Computed values

rev-vdW-DF2 predicts that Mg5Y3 (space group I4/mmm) has a calculated energy gap of 0.00 eV.

PBEsol+DMFT gives Pt2PdGe (space group Fmmm) a calculated energy gap of 0.00 eV.

HSE gives HfTaN (space group P4/nmm) a calculated energy gap of 0.00 eV.

HSE gives Mo4V2C3 (space group P31m) a calculated energy gap of 0.00 eV.